- ordered NiGe0.5Si0.5 (001) surface [P2_1/m], 17.0 Å thick film: r²SCAN average DOS within approximately ±0.2 eV of the Fermi level 0.325 states/eV per atom
- Lu2Si2O7 (lutetium disilicate) [P2_1/c], (010) facet, 10.6 Å thick film: HSE ionisation energy 7.77 eV
- YScSb2 (100) surface [Pmmn], 8.4 Å thick film: r2SCAN+rVV10 work function φ 4.13 eV
- WTi2SiC4 [P3m1], Cr_W center, substitution level 1/4: r²SCAN substitutional energy -0.76 eV
- Sr2Au5Al5 [Pmmm], Pd_Au center (next to 6 Al), substitution level 1/10: r²SCAN substitutional energy -0.46 eV
- Sc6MoAs2 (10-10) surface [P-62m], 6.3 Å thick film: WC (remark: doubtful: it includes the strain energy of another functional's geometry) γ_surf 1.20 J/m²
- V7Rh (100) surface [I4/mmm], 10.4 Å thick film: GGA-PBEsol average DOS within approximately ±0.2 eV of the Fermi level 0.988 states/eV per atom
- AgZnPO4 (silver zinc phosphate) [I-4], Si_P center, substitution level 1/5: GGA-PBEsol net spin magnetic moment per cell 1 μ_B, largest single-site spin moment (m_max) 0.125 μ_B
- LaSeO3F [P-1]: HSEsol calculated energy gap 5.65 eV
- Y3Cu2AgAl3 [P-6]: PET-MAD-S 1.6 (machine-learned potential) shear sound speed (polycrystalline) 2.919 km/s, Debye temperature ΘD from the average sound velocity 356.1 K
- Cr2Pd2Ag3Au [Fmmm]: GGA-PBEsol average DOS within approximately ±0.4 eV of the Fermi level 0.638 states/eV per atom, spin polarization P close to the Fermi level 76.35 %, isotropic shear modulus μ (Hill approximation) 54.00 GPa, E_VRH 144.2 GPa, highest phonon frequency at q = 0 for the cell used in the calculation 224.9 cm⁻¹, largest single-site spin moment (m_max) 3.655 μ_B
- Nb2VMo5 [I4/mmm], Ta_Nb center, doped with 25% tantalum: r²SCAN cell length a 6.329 Å, c 6.333 Å, ⟨dNN⟩ (dopant site, 8-fold coordination) 2.743 Å, volume change per atom -0.091 %